Calculated properties

W thermal ALD on W(110) with WCl5 as the precursor and HCHO as the co-reactant, doses: 10 Pa for 2 s then 100 Pa for 10 s, with 5 s purges by a mean-field microkinetic model on optB88-vdW//rev-vdW-DF2 (worse than guessing on published processes) (remark: this model missed its lab check; saturation is unsure, as dense layers rebuild the surface; no growth of W, with solid C favoured; that may be false, as this functional puts deposition too far uphill) -> net per-cycle W growth at 100 °C 0.00 atoms/nm², net per-cycle W growth at 200 °C 0.00 atoms/nm², net per-cycle W growth at 300 °C 0.00 atoms/nm², net per-cycle W growth at 400 °C 0.00 atoms/nm²